First-principles data

| formula | space group | theory | volume per atom [A^3/atom] |
|---|---|---|---|
| AuSmAs$_{2}$ | Pnma | r2SCAN meta-GGA | 21 |
| Mn$_{6}$Mo$_{5}$Si$_{8}$ | Pnma | r2SCAN meta-GGA | 13 |
| M'-TaHoO$_{4}$ | - | HSE06 hybrid DFT | 12 |
| Na5Au4Zn4 | I4/m | r2SCAN meta-GGA | 21 |